Computed values

HSE06+D3(BJ) gives Te2Se in P63mc (started as Cmc21) (remark: doubtful: it includes the strain energy of another functional's geometry) a relative total energy (P63mc phase taken as zero) of -0.04 meV per atom.
TM predicts that ScAgNiGa in No. 164 (remark: doubtful: it includes the strain energy of another functional's geometry) has a relative total energy (P63mc phase taken as zero) of 8.67 meV per atom.